DFT results

- 4H-silicon carbide, (Al_Si–Si_C) defect complex, 4H polytype, charge 0, spin 1/2, on the quasi-cubic site of C and the quasi-cubic site of Si, about C3v symmetry, nucleus: C with 4 Si at 1.92 to 1.93 Å, 4.9 Å from the atom with the most spin: HSE carbon-13 contact hyperfine coupling 11.8 MHz, dipolar ¹³C hyperfine coupling constant T (A∥ = a_iso + 2T) 0.22 MHz, ∫(ρ↑ − ρ↓) dV over the atom's Voronoi cell 0.002 electrons, Ns↑ − Ns↓ in the atom's PAW sphere 0.002 electrons
- NiSi (nickel monosilicide) in Pnma, Sn randomly substituted for Si, c = 3.1/100 per lattice site, or 6% relative to Si sites only: GGA-PBEsol atomic RMSD from ideal lattice sites 0.08 Å, largest principal lattice strain in any cell vs. the perfect crystal at the same volume (±2 points) 0.9 %
- amorphous mixed oxide of indium, gallium and zinc in the atomic proportions 2:1:2, O atom (bonded to 2 In and 1 Zn at 1.87 to 2.08 Å), sample 6, generated by quenching, no defect introduced: LAK on r2SCAN geometries (remark: such values missed their lab check; a learned potential made the glass) ¹⁷O C_Q 4.04 MHz
- H-covered GaN(000-1), reaction InCH3(g) → InCH3* (adsorption of a growth species), H on three top atoms in four, 1.05 nm² cell: HSE06-D3(BJ)//r2SCAN+rVV10 (remark: not checked against measurements) adsorption energy E(surface + adsorbate) − E(surface) − E(free adsorbate) -1.38 eV
- Zr(cyclo[CCHCHCHCH])(CH3)2Cp adsorbed on Al-terminated D023-ZrAl3(110): optB88-vdW//rev-vdW-DF2 (remark: the same calculation in rev-vdW-DF2 missed its lab check) ΔEf (vs. Zr(s), CH4(g), H2(g)) 9.75 eV
- C-type yttrium(III) oxide, (Al_Y–Ca_Y) defect complex, q = -1, point group C1: r²SCAN ⟨d(Al–O)⟩ over 4 O neighbors of the defect Al 1.859 Å, net integrated spin magnetization 0 μB
- amorphous ZrO2, reaction Zr-O + HBr → Zr-Br + H-O of one molecule with one Zr-O bond, at one 2.05 Å bond picked as typical, with the attacked Zr bonded to 7 O, and the leaving O to 3 Zr at angles of 98° and 140° to the bond: PBE0-D3(BJ) on r2SCAN+rVV10 geometries (remark: the same calculation in r2SCAN+rVV10 missed its lab check on reaction energies; a learned potential made the glass; other bonds change too; the search is unsure in glasses with a metal; the molecule falls apart with no barrier; the attacked bond doesn't fully break; includes a lasting rearrangement of the glass) overall reaction energy from the free gas molecule and guest-free glass to the product (negative if downhill) 1.62 eV
- amorphous In-Zn oxide (In:Zn = 2:1), Zn atom (neighbours O at 1.95, 2.04, 2.05, 2.11 and 2.45 Å; H at 1.97 Å; nearest metal Zn at 2.72 Å; 1.97 Å from the defect) at interstitial H (charge -1; as H on metal; nearest metals Zn at 2.0 Å, In at 2.0 Å, Zn at 2.0 Å, Zn at 2.3 Å and Zn at 3.1 Å): r²SCAN (remark: such values missed their lab check; a learned potential made the glass; it may ionize in a larger cell; usually not the lowest form at this charge) C_Q (e²qQ/h) of ⁶⁷Zn -20.1 MHz, asymmetry parameter of the nuclear quadrupole interaction 0.58
- oxidative addition RhCl(PF3)(g) + CH3OH(g) → RhH(CH3O)Cl(PF3)(g): ωB97M-V//ωB97X-D3(BJ) Eckart tunnelling correction κ at 100 °C for the highest transition state in the singlet channel 2.4, Eckart tunnelling correction κ at 200 °C for the highest transition state in the singlet channel 1.7, Eckart tunnelling correction κ at 300 °C for the highest transition state in the singlet channel 1.5, Eckart tunnelling correction κ at 400 °C for the highest transition state in the singlet channel 1.3
- Sn solute at the (10-13)[1-210] STGB in hcp Ru, 1.5 solute atoms/nm²: r²SCAN (remark: this method missed its lab check) lowest segregation energy E_seg,min with respect to the most stable solute site in bulk Ru (negative if bound) -0.82 eV
- aqueous cleavage of the Si-C bond of Si(OH)2F-CH2SiH3 (a cluster model of SiC or SiCO) by F⁻ with NH4⁺, reactants plus 3 explicit H2O, preformed etchant complex conc. 1 M, associative mechanism: ωB97M-V/SMD//B3LYP-D4 (remark: this method missed its lab check; the change with temperature is unreliable) Gibbs free energy barrier at 80 °C (largest rise from the reactants or any preceding minimum) 159.7 kJ mol⁻¹, base-10 logarithm of the per-bond Eyring rate in s⁻¹ at 80 °C and a pre-associated etchant concentration of 1 mol L⁻¹ -10.8
- AlN (aluminum nitride), (Zn_Al–H_i) defect complex, charge +1, spin 1/2, about Cs symmetry, nucleus: Zn with 1 H at 1.85 Å, 3 N at 1.89 to 2.04 Å and 2 Al at 2.62 to 2.63 Å, part of the defect, 2.04 Å from the atom with the most spin: DD-PBE0 on HSE06 geometries eQV_zz/h (⁶⁷Zn) -48.5 MHz, ∫(ρ↑ − ρ↓) dV over the atom's Voronoi cell 0.055 electrons
- InGaZnO4 (amorphous, surface OH: 6.9 nm⁻²), band of the antisymmetric deformation of CH3 bonded to N (4 modes per cell) at the reacting site before the step O-H* + O-SiMe2(NMe2)* → (O)2SiMe2* + HNMe2 (earlier: SiMe2(NMe2)2 binds at O-H and loses NMe2 as HNMe2), cell area 1.2 nm²: GGA-PBEsol (remark: not checked against measurements; one small patch, and a learned potential made the glass; rough, from few k-points) in-plane IR intensity per cell (x + y) 66 km/mol
- dissociation of adsorbed MoI into adsorbed Mo and I on Si-terminated Mo3Si(110) precovered with 11.8 Si per nm², surface cell area 1.35 nm²: r2SCAN+rVV10//rev-vdW-DF2 (remark: the same calculation in rev-vdW-DF2 missed its lab check on clean surfaces' barriers; the barrier may be too high, as the path starts above the reactants' lowest state; the surface itself rearranges) transition-state destabilization relative to the clean surface, both energies referenced to the gas (positive = less stable) -0.85 eV
- one adsorbed zirconium atom at a step with a triangular microfacet (B type) on the (111) surface of palladium: r2SCAN+rVV10 (remark: this method missed its lab check on barriers; the adatom is metastable, as it's lower once it enters or rearranges the surface; the slab's magnetism may be an artefact) diffusion barrier for hopping along the lower step edge 0.437 eV
- sublimation 1/2 Zn2(C9H18NO)2(Et)2(s) → ZnC11H23NO(g) (C9H18NO has SMILES CC1(C)CCCC(C)(C)N1[O-]), molecular crystal, space group P-1, 1 formula unit per primitive cell, idealized ordered version of a disordered crystal: r2SCAN-D4//rev-vdW-DF2 (remark: the same calculation in rev-vdW-DF2 missed its lab check on differences between like compounds) energy of sublimation in the static-lattice approximation 124.3 kJ mol⁻¹, latent heat of sublimation at 298 K 120.9 kJ mol⁻¹
- one chlorine atom introduced into the amorphous Mo2C structure, average over simulation cells, zero-point energy not included: RPBE on rescaled r2SCAN geometries (remark: not checked against measurements; a site's energy may be too low, if the glass itself settled; a most stable site has a host atom moved to another place, and a lower one may have been missed; the glass itself settled at a site, which makes this unsure; a learned potential made the glass) solution energy E_sol at the lowest-energy site (per atom, referenced to Cl2 gas) 1.36 eV
- amorphous mixed oxide of indium, gallium and zinc in the atomic proportions 1:3:6, O atom (neighbours Ga at 1.82 Å (which has 4 O), Ga at 1.90 Å (3 O), Zn at 1.97 Å (4 O); 2.62 Å from the defect) at an O vacancy holding one H (charge +1; as H on metal; the missing O was bonded to 1 Ga and 2 Zn; nearest metals Zn at 1.8 Å, Ga at 1.8 Å, Ga at 2.8 Å, Zn at 2.9 Å and Zn at 3.4 Å): HSE06 ΔSCF on r2SCAN geometries (remark: not checked against measurements; a learned potential made the glass; without the cell's charged background, about 0.2 eV higher per unit of positive charge) ΔEB(O 1s) with respect to the pristine-film O average -0.07 eV
- TaP in I41md, free-standing 1.14 nm thick (001) film, 8 atomic layers, unlike faces with the top one Ta-terminated, with 9 H atoms/nm² adsorbed in an ordered layer on the top face, 300 K, current along the more conductive in-plane <100> axis: RPBE on rescaled r2SCAN geometries (remark: not checked against measurements; for the clean film: functionals differ widely on its moments) ballistic conductance normalised by that of the bare film for the same transport direction 0.943
- gas-phase abstraction reaction of Hf(CH3O)4 with CH3 to give Hf(CH3O)3(HCHO) and CH4: ωB97M-V//ωB97X-D3(BJ) (remark: this method missed its lab check on transition metals' reaction enthalpies) heat of reaction ΔH at 298 K -46.5 kJ mol⁻¹, Gibbs free energy of reaction at 100 °C and 1 bar -57.2 kJ mol⁻¹, Gibbs free energy of reaction at 200 °C and 1 bar -60.2 kJ mol⁻¹, Gibbs free energy of reaction at 300 °C and 1 bar -63.2 kJ mol⁻¹, Gibbs free energy of reaction at 400 °C and 1 bar -66.2 kJ mol⁻¹
- Si (silicon), (Al_Si–Au_Si) defect complex, charge 0, spin 1, about C3v symmetry, nucleus: Au with 3 Si at 2.42 Å and 1 Al at 2.56 Å, part of the defect and with the most spin: DD-PBE0 on HSE06 geometries (remark: the ground state is unsure) ∫(ρ↑ − ρ↓) dV over the atom's Voronoi cell 0.286 electrons
- hydroxylated monoclinic HfO2(001) surface (7.6 bridging OH/nm²), surface Hf atom (bonded to 6 O, and to O of the adsorbate; 1.1 Å below the adsorbate-free surface's top heavy atom) beside the adsorbed product of the step O-H* + Ti(OiPr)4 → O-Ti(OiPr)3* + iPrOH, 0.95 nm⁻² coverage: r2SCAN on r2SCAN+rVV10 geometries (remark: the product may have lower forms) ground-state Bader charge of Hf 2.65 e, q_Bader(Hf) with the core hole (hole charge included) 2.80 e
- amorphous mixed oxide of indium, gallium and zinc in the atomic proportions 1:4:1, O atom (neighbours Ga at 1.85 Å (which has 4 O), Ga at 1.87 Å (4 O), Ga at 1.91 Å (5 O); 2.41 Å from the defect) at an O vacancy (charge +2; the missing O was bonded to 1 In and 3 Ga; nearest metals Ga at 2.1 Å, Ga at 2.2 Å, Ga at 2.3 Å, In at 2.5 Å and Ga at 3.1 Å): r²SCAN (remark: such values missed their lab check; a learned potential made the glass; includes a lasting rearrangement of the glass) ¹⁷O C_Q 5.70 MHz, asymmetry parameter of the nuclear quadrupole interaction 0.20
- MgO (magnesia), Pd_i defect, in the lowest-lying minimum on its diffusion path: HSE (remark: not checked against measurements) relaxation volume for q = +2, EF at the VBM 31.0 Å^3, Ω_rel for q = +2 with EF at the conduction-band minimum 51.7 Å^3